Compound & Symmetry & System & Method & Remark & Result \\
\hline
Ba$_2$YCu$_3$O$_8$ & #123 & $\mathrm{S_{O}}$ center (site 1 of 3), 12.5% S doping & rev-vdW-DF2 & - & mean density of states in a window of roughly ±0.4 eV centred on E$_F$ 0.540 states/eV per atom \\
TaSi$_2$ & - & (0001) film, with a thickness of about 9 Å & PBE & - & work function 4.17 eV \\
MnBiFe2O6 & R3 & - & PBE & not the ground state; doubtful: it includes the strain energy of another functional's geometry & E$_{form}$ -1.15 eV per atom \\
Cd$_2$SnO$_4$ & - & (010) film, about 10 Å thick, with magnesium in place of the outermost cadmium & PBEsol+U & - & IP 6.52 eV \\
YRu3Si2 & P6/mmm & - & PBE & - & mean density of states in a window of roughly ±0.4 eV centred on E$_F$ 0.811 states/eV per atom \\
ordered CdS$_{0.5}$Se$_{0.5}$ & #156 & neutral $\mathrm{V_{Cd}}$ center (next to 1 S and 3 Se), supercell size: 32 atoms & r2SCAN & doubtful & total magnetic moment per cell 0.124 Bohr magnetons; highest spin magnetic moment among all atomic sites 0.030 Bohr magnetons \\
(110) zircon-type BTaO$_4$ surface & - & thickness t = 4.4 Å & PBE & - & conduction band minimum below the vacuum level 5.00 eV \\
Ni$_3$Fe & - & (111) film, with a thickness of about 10 Å & PBEsol & - & mean density of states in a window of roughly ±0.2 eV centred on E$_F$ 0.842 states/eV per atom; spin polarization near the Fermi level -66.45 %; highest spin magnetic moment among all atomic sites 2.994 Bohr magnetons \\
(11$\bar{2}$0) AuCuSn$_2$ surface & #164 & thickness t = 8.6 Å & PBE & - & mean density of states in a window of roughly ±0.2 eV centred on E$_F$ 0.438 states/eV per atom \\
In$_3$GaSe$_2$S$_2$ & #160 & neutral $\mathrm{V_{In}}$ center (next to 1 Ga and 3 S), 32-atom cell, chemical potentials of the pure elements & LDA & doubtful: it includes the strain energy of another functional's geometry & energy of formation 3.47 eV \\
(100) ordered Sc$_{0.75}$Ga$_{0.25}$N surface & #139 & thickness t = 6.7 Å & LDA & - & IP 4.28 eV \\
SnSi$_5$C$_4$Ge$_2$ & #156 & neutral $\mathrm{Si_{Ge}}$ center (3-fold site), 48-atom cell, chemical potentials of the pure elements & PBEsol & doubtful: it includes the strain energy of another functional's geometry & energy of formation -0.27 eV \\